Computed values

TaTi₂Ge (P4/mmm, tetragonal) by r2SCAN -> reflectance at 450 nm 51 %, reflectance at 550 nm 52 %, reflectance at 633 nm 54 %, reflectance at 650 nm 55 %